Calculated properties

1. reduced-density amorphous InGaZnO4 (ρ = 5.53 g cm⁻³), O atom (bonded to 2 In and 2 Ga; 2.81 Å from the defect) at an O vacancy holding two H (charge 0; as two H on metals; the missing O was bonded to 3 In and 1 Ga; nearest metals Ga at 1.9 Å, In at 2.3 Å, In at 2.4 Å, In at 2.8 Å and In at 3.6 Å): r²SCAN (remark: not checked against measurements; a learned potential made the glass; includes a lasting rearrangement of the glass; with the core hole its sign may differ) initial-state O 1s core-level shift (CLS) from the mean O binding energy in the defect-free film 0.44 eV, initial-state oxygen 1s core-electron binding energy minus that of the same atom without the defect 0.08 eV